First-principles data

Ni1 O4 Ta1 (space group I4_1md, No. 109) | r2SCAN | max. atomic spin moment ms: 0.990 μ_B
Cl4 Pa1(001) (space group I4_1/amd, No. 141), 5.6 Å thick film | HSE06 | max. atomic spin moment ms: 0.924 μ_B
Br6 Cr1 Li1 Rb2 (space group P-3m1, No. 164) | PBEsol+SOC | max. atomic spin moment ms: 2.912 μ_B | largest single-atom μ_orb (magnitude): 0.022 μ_B
In1 Nb1 O3, neutral V_Nb defect in a sheet, 30 atoms/cell | HISS (remark: doubtful: differences from other cells or methods may come from unequal k-meshes, smearings or other settings) | max. atomic spin moment ms: 0.176 μ_B